Calculated properties

Q: What does PBEsol give for a (100)-oriented surface of TlGaSe$_{2}$ (thallium gallium selenide) (I4/mcm) (d$_{slab}$ = 11.9 Å)?
A: The ionization energy is 5.58 eV.

Q: What does r2SCAN give for a neutral W-on-Ti antisite in TiW6 (R-3m) (28-atom cell)?
A: The mean density of states in a window of roughly ±0.4 eV centred on E$_{F}$ is 0.393 states/eV per atom.

Task: estimate the r2SCAN result for SnGe$_{3}$C$_{4}$ (Cm).
Answer: energy relative to the composition-weighted average of GeC and SnC in their Cmmm forms 32.98 meV atom⁻¹

Task: estimate the PBEsol result for neutral Ti$_{Al}$ (site 2 of 2) in Al$_{4}$TaTi$_{3}$ (C2/m) (simulation box of 32 atoms).
Answer: mean density of states in a window of roughly ±0.4 eV centred on E$_{F}$ 0.800 states/eV per atom